{"compound": "bare W(100)", "system": "one impact of a neutral 25 eV He atom, incident along the normal, on a line that passes 0.19 Å from W 1.5 Å below the top and 0.21 Å from W 4.7 Å below the top, slab at 0 K, at the moment of the greatest force on the projectile", "method": "r²SCAN molecular dynamics", "remark": "one trajectory, not a mean", "force on the projectile [eV/Å]": 98.5, "distance from the projectile to the nearest W atom [Å]": 1.01, "depth of the projectile (below the host's highest atom, negative above it) [Å]": 0.53, "kinetic energy of the projectile [eV]": 1.43}
{"compound": "NH₂⁺ + B(NH₂) + 2e⁻ fragmentation channel of gas-phase B(NH₂)₂ under electron impact", "method": "PBE0-D3(BJ)//ωB97X-D3(BJ)", "remark": "not checked against measurements", "thermochemical threshold energy at 0 K [eV]": 15.26}
{"compound": "gas-phase SiH₂(OH)₂ fragmentation yielding SiH₂(OH) and OH", "method": "r²SCAN-D4//ωB97X-D3(BJ)", "remark": "not checked against measurements", "bond dissociation energy at 0 K [eV]": 5.35}
{"compound": "polar orthorhombic HfO₂", "space_group": "#29", "system": "N-for-O substitution (N(O)), at the 4a Wyckoff position with 3 Hf + 1 O neighbours, average distance 2.21 Å", "method": "DD-RSH-CAM", "remark": "a charge may not be stable; this method missed its lab check", "transition level above valence band (+3/+2) [eV]": 2.21, "transition level below conduction band (+3/+2) [eV]": 4.89, "transition level above valence band (+2/+1) [eV]": 2.44, "transition level below conduction band (+2/+1) [eV]": 4.66, "transition level above valence band (+1/0) [eV]": 2.45, "transition level below conduction band (+1/0) [eV]": 4.66}
{"compound": "Hf(NMe2)4 adsorbed on bare GaAs(110)", "system": "non-dissociative adsorption, θ = 0.74 nm⁻²", "method": "r²SCAN+rVV10", "shortest bond from adsorbate Hf to surface As [Å]": 2.86, "shortest bond from adsorbate N to surface Ga [Å]": 2.07, "largest change in Hf-N bond length on adsorption [Å]": 0.181, "largest change in C-N bond length on adsorption [Å]": 0.028, "largest change in C-H bond length on adsorption [Å]": -0.010}
{"compound": "gas-phase reaction WCl6 + H2 → WHCl5 + HCl", "method": "transition-state theory on ωB97M-V//PBE0-D3(BJ)", "remark": "not checked against measurements", "log10 of the rate per molecule in s⁻¹ under 100 Pa of the co-reactant (200 °C)": -9.1, "log10 of the rate per molecule in s⁻¹ under 100 Pa of the co-reactant (300 °C)": -6.7, "log10 of the rate per molecule in s⁻¹ under 100 Pa of the co-reactant (400 °C)": -5.0}
{"compound": "RuO₃ on the (0001) surface of ruthenium precovered with 7.9 CO species per nm²", "system": "simulation cell of 1.02 nm² in the surface plane", "method": "rev-vdW-DF2", "shortest bond from adsorbate Ru to surface Ru [Å]": 2.59, "shortest bond from adsorbate O to surface Ru [Å]": 2.00, "Ru-O bond length within the adsorbate [Å]": 1.81}
{"compound": "surface of polar Pca21 ZrO₂ cut parallel to the (101) plane", "system": "polar axis c, bare, lowest termination found, mean of both sides, with O²⁻ added on the polarization's positive face and O²⁻ taken off on its negative one", "method": "r²SCAN+rVV10", "remark": "not checked against measurements", "surface energy [J/m²]": 1.96}
{"compound": "MoP", "space_group": "P-6m2", "system": "Al migration by the vacancy mechanism, on P's site, paired with a vacancy of P", "method": "HSE06 on r²SCAN geometries", "remark": "not checked against measurements; a hybrid on so coarse a k-mesh is unreliable in a metal; activation energies built on it missed their lab check", "migration barrier (within the (001) plane) [eV]": 1.99}
{"compound": "activated complex through which HCl oxidatively adds to RhH(CO)₃ in the gas phase to yield RhH₂Cl(CO)₃", "system": "singlet pathway", "method": "ωB97X-D3(BJ)", "magnitude of the imaginary frequency [cm-1]": 769, "total Hirshfeld charge on the first reactant's atoms [e]": 0.18}
{"compound": "solid MgCl₂", "space_group": "R-3m", "system": "etch reaction MgCl2(s) + 2 NMe3(g) → MgCl2(NMe3)2(g)", "method": "rev-vdW-DF2//r²SCAN+rVV10", "remark": "only r2SCAN+rVV10 has a lab check's verdict", "overall reaction energy per atom removed [eV]": 0.00}
{"compound": "organosilicate glass (SiCOH) in porous form (methyl:Si = 2:3, cell formula Si₂₇C₁₈O₄₅H₅₄)", "system": "reaction Si-O + HCl → Si-Cl + H-O of one molecule with one Si-O bond, at one 1.63 Å bond picked for a low product, with the attacked Si bonded to 3 O and 1 C, and the leaving O to 2 Si at an angle of 151° to the bond, at the transition state", "method": "r²SCAN+rVV10", "remark": "the glass is a bond-switching model", "distance from the attacked Si to the leaving O [Å]": 1.89, "distance from the attacked Si to the molecule's Cl [Å]": 2.38, "distance from the molecule's Cl to the transferred H [Å]": 2.05, "distance from the leaving O to the transferred H [Å]": 0.99}
{"compound": "SiC (polytype 3C, space group F-43m, dopant Ga, Si-site dopant occupancy 3.7%, concentration 1.8×10²¹ cm⁻³)", "system": "periodically repeated neutral dopants, lattice constants fixed at the undoped r2SCAN values, no SOC", "method": "LAK on r²SCAN geometries", "remark": "the same calculation in HSE06 missed its lab check", "optical effective mass (undoped host with as many holes in rigid bands) [m_e]": 0.715, "unscreened plasma energy (undoped host with as many holes in rigid bands) [eV]": 1.86}
{"compound": "B19 MoIr", "space_group": "#51", "method": "r²SCAN + Boltzmann transport", "remark": "this method missed its lab check; the phonons aren't converged", "phonon-limited resistivity at 373 K (along a) [μΩ cm]": 14.4, "phonon-limited resistivity at 373 K (along b) [μΩ cm]": 14.6, "phonon-limited resistivity at 373 K (along c) [μΩ cm]": 14.6, "phonon-limited resistivity at 373 K (averaged over directions) [μΩ cm]": 14.6}
{"compound": "gas-phase dissociative ionization e⁻ + Mo(NtBu)(NH2) → Mo(NH2)⁺ + NtBu + 2 e⁻", "method": "r²SCAN-D4//ωB97X-D3(BJ)", "remark": "not checked against measurements", "thermochemical threshold energy at 0 K [eV]": 11.35}
{"compound": "dissociative electron attachment to gas-phase GeOBr yielding Br⁻ and GeO", "method": "B2GP-PLYP-D3(BJ)//ωB97X-D3(BJ)", "remark": "not checked against measurements", "thermochemical threshold energy at 0 K [eV]": -2.59}
{"compound": "β-Si₃N₄", "system": "Fe-for-Si substitution (Fe(Si)), charge -2, spin 2, about Cs symmetry, nucleus: Si with 4 N at 1.65 to 1.76 Å, 3.02 Å from the atom with the most spin, mean of 2 alike", "method": "PBEsol on HSE06 geometries", "net spin on the atom (in its Voronoi cell) [electrons]": 0.008}
{"compound": "gas-phase dissociative electron attachment e⁻ + ZnMe(SiMe3) → ZnMe⁻ + SiMe3", "method": "PBE0-D3(BJ)//ωB97X-D3(BJ)", "remark": "not checked against measurements", "thermochemical threshold energy at 0 K [eV]": 2.03}
{"compound": "aqueous cleavage of the Si-O bond of Si(CH3)(OH)2-OSiH3 (a cluster model of a low-k organosilicate) by water (helped by NH4⁺)", "system": "plus 3 explicit H2O, etchant conc. 1 M, proceeding associatively", "method": "PBE0-D3(BJ)/SMD//B3LYP-D4", "remark": "this method missed its lab check", "Gibbs energy of the reactant complex relative to the separated reactants (25 °C) [kJ/mol]": 13.9, "Gibbs energy of the first transition state relative to the separated reactants (Si-O forms and 2 H transfers, 25 °C) [kJ/mol]": 103.7, "Gibbs energy of the intermediate relative to the separated reactants (adduct, 25 °C) [kJ/mol]": 104.0, "Gibbs energy of the second transition state relative to the separated reactants (Si-O breaks and 2 H transfers, 25 °C) [kJ/mol]": 103.3, "Gibbs energy of the product complex relative to the separated reactants (25 °C) [kJ/mol]": 29.6}
{"compound": "interstitial H in a non-crystalline In-Ga-Zn mixed oxide (In:Ga:Zn = 1:3:2 by moles of metal)", "system": "charge -1, hydroxyl configuration, O coordinated to Zn at 1.94 Å and In at 2.13 Å, second-nearest O to H at 1.84 Å", "method": "DFT (r2SCAN)", "remark": "a learned potential made the glass; this method's wavenumbers just missed their lab check", "harmonic O-H stretch wavenumber [cm-1]": 3457, "O-H bond length [Å]": 0.977, "Bader charge of H [e]": 0.59}
{"compound": "low-density a-InGaZnO₄ (ρ = 5.24 g/cm³)", "system": "Zn atom (bonded to 5 O at 2.00 to 2.27 Å) (the higher in coupling of 2 such), pristine, quenched model 6", "method": "LAK on r²SCAN geometries", "remark": "such values missed their lab check; a learned potential made the glass", "quadrupole coupling C_Q of ⁶⁷Zn [MHz]": 28.7}
{"compound": "gas-phase reaction MoO2Br2 + Si(CH3)(OSiH3)3 → MoO(OSi(OSiH3)3)(CH3)Br2", "system": "second reactant: a molecular model of a methyl; surface modeled: a low-k organosilicate", "method": "r²SCAN-D4//ωB97X-D3(BJ)", "remark": "not checked against measurements", "reaction enthalpy at 298 K [kJ/mol]": -24.6}
{"compound": "N on Te's site in free-standing monolayer 2H-MoTe2", "method": "r²SCAN+rVV10", "remark": "a lower bound, as the guest's own compounds aren't counted; not checked against measurements", "formation energy when neutral (Mo-rich, with N from N2 gas) [eV]": 0.48, "formation energy when neutral (Te-rich, with N from N2 gas) [eV]": 0.81}
{"compound": "4H-SiC(112̄0), otherwise H-terminated", "system": "reaction B(CH3)3(g) → B(CH3)2* + CH3* (dissociative adsorption; B(CH3)2 goes to the C atom and CH3 to the Si atom) at two bonded surface atoms (bare Si and bare C), 1.07 nm² slab cell", "method": "RPBE//r²SCAN+rVV10", "remark": "not checked against measurements", "adsorption energy before reaction (negative if bound) [eV]": 0.24, "reaction energy (from the separated reactants to the product) [eV]": -0.59}
{"compound": "BCl₃ precursor or reactant on an unpassivated β-Ga₂O₃(010) surface", "system": "coverage 0.73 per nm², reacted: split into BCl2 (on Ga and O) and Cl (on Ga), 1 B-Cl bond opened", "method": "r²SCAN+rVV10", "remark": "not checked against measurements; the surface is metastable, as it has a lower form; other products may be lower", "reactive adsorption energy from the gas (negative if exothermic) [eV]": -4.15}
{"compound": "F⁻-assisted hydrolysis of the Si–O bond in Si(OSiH₃)₂(OH)-OSiH₃ (SiO₂ cluster model) in aqueous solution", "system": "plus 3 explicit H2O, etchant conc. 1 M, proceeding associatively", "method": "LC-ωPBE-D3(BJ)/SMD//B3LYP-D4", "remark": "this method missed its lab check", "Gibbs energy barrier at 25 °C (largest rise from the reactants or any minimum reached first) [kJ/mol]": 72.8, "log10 of the Eyring rate per bond in s⁻¹ (25 °C, 1 mol/L of etchant)": 0.0}
{"compound": "HCO on the Al-terminated (100) surface of RuAl", "method": "optB88-vdW//rev-vdW-DF2", "remark": "the same calculation in rev-vdW-DF2 missed its lab check", "formation energy (against CH4(g), H2O(g) and H2(g)) [eV]": 1.01}
{"compound": "gas-phase ion-pair formation e⁻ + BMe2(NSi2H6) → BMe(NSi2H6)⁺ + CH3⁻ + e⁻", "method": "r²SCAN-D4//ωB97X-D3(BJ)", "remark": "not checked against measurements", "thermochemical threshold energy at 0 K [eV]": 9.71}
{"compound": "dissociation of adsorbed BHOC(CH₃)(CHC(CH₃)(O)) into acac* and BH* on Ir(111)", "system": "acac: acetylacetonate", "method": "rev-vdW-DF2", "B-O distance in the transition state (breaking bond) [Å]": 2.19, "magnitude of the transition state's imaginary frequency (rigid slab) [cm-1]": 225, "net Bader charge on the adsorbate in the transition state [e]": -0.17, "zero-point correction to the forward barrier [eV]": -0.07}
{"compound": "Si(NH₂)₂F-NHSiH₃ + H2O reaction in aqueous solution (Si–N cleavage, silicon nitride cluster model)", "system": "pure water, 4 explicit water molecules added, via the associative pathway", "method": "ωB97M-V/SMD//B3LYP-D4", "remark": "this method missed its lab check", "electronic energy of the reactant complex relative to the separated reactants [kJ/mol]": -39.8, "electronic energy of the first transition state relative to the separated reactants (Si-O forms) [kJ/mol]": -16.6, "electronic energy of the first intermediate relative to the separated reactants (adduct) [kJ/mol]": -40.2, "electronic energy of the second transition state relative to the separated reactants (H transfer) [kJ/mol]": -6.4, "electronic energy of the second intermediate relative to the separated reactants (adduct) [kJ/mol]": -10.0, "electronic energy of the third transition state relative to the separated reactants (2 H transfers) [kJ/mol]": -7.2}
{"compound": "rutile TiO2 with 2 Sc for Ti and 1 O vacancy in 8 formula units", "system": "lowest arrangement found, (110) film clamped to the lattice of SnO2, space group Cm, the ideal rutile cell's axes a ≤ b", "method": "DFT-LDA", "remark": "the same calculation in PBEsol on the r2SCAN+rVV10 structure missed its lab check; for one orientation of the dopants", "optical permittivity along a": 5.78, "optical permittivity along b": 5.81, "optical permittivity along c": 6.50}
{"compound": "reaction Si2* → 2 Si* on Si-terminated Mo3Si(110)", "method": "harmonic transition-state theory on rev-vdW-DF2", "remark": "this method missed its lab check on barriers", "log10 of the forward rate constant in s⁻¹ (200 °C)": 8.1, "log10 of the forward rate constant in s⁻¹ (300 °C)": 8.9, "log10 of the forward rate constant in s⁻¹ (400 °C)": 9.5, "log10 of the backward rate constant in s⁻¹ (300 °C, per site at unit coverages)": 8.9}